Calculated properties

C3H4KN9O3 (space group P-1) by r²SCAN+rVV10 -> nearest neighbours (O–H) 0.98 Å, nearest neighbours (C–H) 1.09 Å, nearest neighbours (O–N) 1.22 Å, nearest neighbours (N–N) 1.31 Å, nearest neighbours (C–N) 1.32 Å, nearest neighbours (K–O) 2.74 Å
U3VSb5 (space group P6_3/mcm) by r²SCAN -> nearest neighbours (V–Sb) 2.83 Å, nearest neighbours (Sb–Sb) 3.11 Å, nearest neighbours (U–Sb) 3.15 Å
ZnInON (space group Pmc2_1) by r²SCAN -> nearest neighbours (Zn–N) 1.98 Å, nearest neighbours (Zn–O) 2.05 Å, nearest neighbours (In–N) 2.12 Å
Er2CuB4O10 (space group P2_1/c) by r²SCAN -> nearest neighbours (B–O) 1.41 Å, nearest neighbours (Cu–O) 1.93 Å, nearest neighbours (Er–O) 2.19 Å
PbSmInBr6 (space group P-31c) by r²SCAN+rVV10 -> nearest neighbours (Sm–Br) 2.86 Å, nearest neighbours (Pb–Br) 3.02 Å, nearest neighbours (In–Br) 3.24 Å
La4NiGe3 (space group Pmm2) by r²SCAN -> nearest neighbours (Ni–Ge) 2.49 Å, nearest neighbours (Ge–Ge) 2.70 Å, nearest neighbours (La–Ni) 3.10 Å, nearest neighbours (La–Ge) 3.13 Å
FeF3 (iron(III) fluoride) (space group R-3) by r²SCAN+U+rVV10 -> nearest neighbours (Fe–F) 1.94 Å
C18H20N4O8 (space group P-1) by r²SCAN+rVV10 -> nearest neighbours (H–N) 1.02 Å, nearest neighbours (H–O) 1.05 Å, nearest neighbours (C–H) 1.08 Å, nearest neighbours (C–O) 1.22 Å, nearest neighbours (C–N) 1.33 Å
ScHfCo10 (space group Pmmm) by r²SCAN -> nearest neighbours (Co–Co) 2.36 Å, nearest neighbours (Sc–Co) 2.73 Å, nearest neighbours (Hf–Co) 2.74 Å
PdAuZn6 (space group C2/m) by r²SCAN -> nearest neighbours (Pd–Zn) 2.60 Å, nearest neighbours (Zn–Zn) 2.61 Å, nearest neighbours (Au–Zn) 2.62 Å
Sr2Au3Zn5 (space group P-4m2) by r²SCAN -> nearest neighbours (Zn–Zn) 2.57 Å, nearest neighbours (Au–Zn) 2.58 Å, nearest neighbours (Au–Au) 2.77 Å, nearest neighbours (Sr–Au) 3.22 Å
Nb13In2 (space group P-1) by r²SCAN -> nearest neighbours (Nb–Nb) 2.72 Å, nearest neighbours (Nb–In) 2.89 Å